Simulation summary

Crystal  Space group  System  Method  Remark  Result
Sr3SnS4  No. 25  -  r²SCAN and r²SCAN+rVV10  -  largest component of the Pockels tensor 75.5 pm/V; largest EO figure of merit n³r 1469 pm/V; max. EO figure of merit n³r/ε_r (ε_r parallel to the field) 48.6 pm/V
monoclinic silicon pyrophosphate  -  temp. 300 K  r²SCAN  -  lattice thermal conductivity along the a axis 11 W/mK; b-axis lattice thermal conductivity 6.8 W/mK; κ_L along c 10 W/mK
rubidium tetrafluoroaluminate  No. 127  holes  r²SCAN with spin–orbit coupling  The holes are so heavy that they may hop rather than move in bands, which the calculation assumes  thermopower S with 1e+18 carriers/cm³ at 900 K 900 uV/K; thermopower S with 1e+19 carriers/cm³ at 900 K 702 uV/K; thermopower S with 1e+20 carriers/cm³ at 900 K 503 uV/K; thermopower S with 1e+21 carriers/cm³ at 900 K 305 uV/K
BaPtSn3  No. 107  -  PBEsol with spin–orbit coupling  -  unscreened plasma energy ħω_pl 3.9 eV; RMS Fermi speed 0.69 ×10⁶ m/s; density of states at the Fermi level for both spins 0.32 per eV per atom; electron-phonon coupling strength 0.30; λ_tr 0.29; λ_tr-weighted median phonon energy 10 meV